GGA-PBEsol gives LaLuB12 [Fm-3m, #225] an atomic volume of 9.8 A^3/atom.